First-principles data

NiCuRu in P3m1; DFT-PBEsol; intrinsic resistivity at 300 K 13 micro-ohm cm
Sc2GaN3 in I4/mmm; DFT-PBEsol (remark: without LO-TO splitting); top zone-centre optical mode 648 cm-1